{"compound": "calcium vanadium fluoride CaVF6", "space_group": "Fm-3m", "system": "element: K", "method": "r²SCAN+U", "average K intercalation voltage [V]": 3.79}
{"compound": "vanadium molybdenum fluoride VMoF6", "space_group": "Fm-3m", "method": "r²SCAN+U", "average K intercalation voltage [V]": 2.72}